Simulation summary

1. Na2Zr3Cl8 (space group R3m): r2SCAN volume 24 Å3/atom
2. TaMoN (space group P3m1), on the lattice of HfMoN: WC DOS within ~0.2 eV of E<sub>F</sub> 0.665 states/eV per atom, average Fermi velocity 5.096 10⁵ m/s